Simulation summary

Calculations on hexagonal Sc6NiTe2 (P-62m) with r²SCAN yield a mean Bader charge (Sc) of 1.18 e, a mean Bader charge (Ni) of -3.23 e and a mean Bader charge (Te) of -1.91 e.
With r²SCAN, we obtain for orthorhombic Ca2Cu4In3 (Cmce) a resistivity times mean free path along worst axis of 17.4 ×10⁻¹⁶ Ω m².